Computed values

crystal  space group  method  average volume per atom [Å^3/atom]
MgCdS2  P3m1, no. 156  PET-OMat-S (machine-learned potential)  25